SrRh2P2 [I4/mmm, tetragonal], (105) face
functional: r2SCAN meta-GGA
surface energy per unit area: 0.82 J m⁻²

Nb3Ga [P42/n, tetragonal], (100) face
functional: r2SCAN meta-GGA
surface energy per unit area: 2.23 J m⁻²

SrZnIn3 [I4mm, tetragonal], (112) face
functional: RPBE
remark: on the Zn side of (112), N next to Sr, H to In, Sr and Zn
RPBE activation energy for NH3 dissociation from the gas phase: 1.15 eV
RPBE energy barrier for NH3 dissociation from the molecularly adsorbed state: 1.72 eV
ETS for NH3 dissociation in RPBE: 1.155 eV

Y2GeP [Cmcm], (010) surface
functional: the study of adsorption in HSE06+D4 (starting from r2SCAN's structures)
ΔE_ads of O (HSE06-D4): -1.73 eV
ΔE_ads of S (HSE06-D4): -2.36 eV
oxygen adsorption energy minus sulfur adsorption energy using HSE06 with the D4 dispersion correction: 0.63 eV

Ti4Cr2Ge5 [Ibam]
functional: r2SCAN meta-GGA
magnetization M: 0.00 μB per atom

Zr2CrFe3 [Pm]
functional: r2SCAN meta-GGA
cell volume per atom: 15.2 Å³/atom

TbVO3 [Pnma, orthorhombic]
functional: r2SCAN+U
surface V_O formation energy: 5.14 eV

ZnC2O4 [P21/c], (001) surface
functional: HSE06, as a correction to r2SCAN+rVV10
E_vac − E_VBM (HSE06): 8.85 eV
hybrid-functional (HSE06) electron affinity at the most stable facet: 3.71 eV

Ba3TiO5 [I4/mcm, tetragonal]
functional: r2SCAN, without spin-orbit coupling, over all directions
electron band mass: 1.53 m0

Ca2CdP2 [Cmc21, orthorhombic], (001) face
functional: r2SCAN meta-GGA
remark: may be polar
surface energy per unit area: 0.84 J m⁻²

Mg2ZrIr3 [Cmmm]
functional: r2SCAN meta-GGA
crystal density: 12.59 g/cm3
formation energy ΔEcp relative to the most competing phases: -2 meV/atom
atomisation energy per atom: 5.78 eV per atom
density of states at the Fermi energy: 0.25 per eV per atom

CaCuGe2O6 [C2/c, monoclinic], (010) face
functional: r2SCAN meta-GGA
H2 adsorption energy ΔE_ads in the molecular state from r2SCAN: -0.14 eV

BaGaN [C2/m, monoclinic]
functional: r2SCAN meta-GGA
maximum magnetic moment on an individual atom: 0.17 μ_B
saturation magnetic polarisation Js: 0.00 T
absolute value of the spin polarization at EF: 0.00 %
energetic preference for ferromagnetism over the lowest-lying alternative ordering: -23 meV per magnetic atom

ordered Hf2.5Zr0.5C2 [C2/m, monoclinic]
functional: r2SCAN, harmonic
r2SCAN frequency of the lowest optical mode at Γ (negative values denote imaginary frequencies): 105 cm⁻¹
ω_max(Γ) (r2SCAN, no LO-TO splitting): 633 cm⁻¹
r2SCAN frequency of the softest cell-doubling mode (imaginary shown as negative): 25 cm⁻¹
wavenumber of the largest imaginary mode at the r²SCAN level (written as negative, 0 if absent): 0 cm⁻¹
r²SCAN maximum phonon frequency ω_max: 633 cm⁻¹
r²SCAN mean phonon frequency: 308 cm⁻¹

TlP5 [Pmc21]
functional: r2SCAN meta-GGA
bulk modulus B0: 24 GPa

Zr6AlTe2 [P-62m, hexagonal]
functional: r2SCAN meta-GGA
bulk modulus B0: 113 GPa